Simulation summary

## TiF2 in Fm-3m
optB88-vdW//rev-vdW-DF2 results
remark: open d shells are described poorly without a U; only collinear orders in a small cell were searched
net moment m per formula unit: 2 μB
site magnetic moment (max.): 1.82 μB

## reaction IrF6(g) + 3/2 SiHCl3(g) + 3/2 H2(g) → Ir(s) + 3/2 SiF4(g) + 9/2 HCl(g)
CCSD(T) with measured sublimation enthalpies results
ΔH_298K for the reaction: -12.53 eV

## cleavage of the Si–N bond of the silicon nitride cluster model Si(NH2)2F-NHSiH3 by HF in aqueous solution, 2 additional explicit H₂O, etchant at 1 mol L⁻¹, alternative pathway (associative) rather than the lowest found
ωB97M-V/C-PCM//B3LYP-D4 results
remark: this method missed its lab check; the vibrations don't confirm a saddle; ωB97M-V's Si-N barriers are far below those from measured etch rates
ΔG‡ at 25 °C (maximum rise in G from the reactants or any prior minimum): 60.3 kJ/mol

## P42/nmc Zr:HfO2 (25% Zr on the cation sublattice, dopants filling adjacent (100) cation planes in sequence, indexed in the polar-phase cell), σ = 0, Hf24Zr8O64 supercell
r2SCAN results
remark: the same calculation in r2SCAN+rVV10 missed its lab check
relative energy with respect to the ferroelectric Pca2_1 phase: 69.9 meV per formula unit

## HOCO → CO + OH (gas phase), parent molecule: hydroxyformyl radical
PBE0-D3(BJ)//ωB97X-D3(BJ) results
remark: not checked against measurements
D_0: 1.39 eV

## AlH3Cl* → AlH3* + Cl* on Ru(0001)
harmonic transition-state theory on RPBE//rev-vdW-DF2 results
remark: DFT didn't follow the whole path
decadic logarithm of the forward rate coefficient in s⁻¹ at 200 °C: 1.7
decadic logarithm of the forward rate coefficient in s⁻¹ at 300 °C: 3.6
decadic logarithm of the forward rate coefficient in s⁻¹ at 400 °C: 4.9
base-10 logarithm of the per-site reverse rate constant in s⁻¹ at 300 °C and unit coverages: 9.7

## bare amorphous InGaZnO4, Cl atom (bonded to Si, and to Zn of the surface) of intact adsorbed Si2Cl6, coverage 0.86 per nm²
r²SCAN+rVV10 results
remark: one small patch, and a learned potential made the glass; at best metastable, as a reacted form is lower
Cl-Si bond distance: 2.19 angstrom
length of the Cl-Zn bond to the substrate: 2.41 angstrom
height above the topmost non-hydrogen atom of the adsorbate-free surface: 0.5 angstrom

## the gas-phase dissociative ionization e⁻ + YCp → Y + Cp⁺ + 2 e⁻
r²SCAN-D4//ωB97X-D3(BJ) results
remark: not checked against measurements; a ground state's spin is unsure; an atom's spin-orbit lowering may be too small
0 K thermochemical threshold energy: 11.89 eV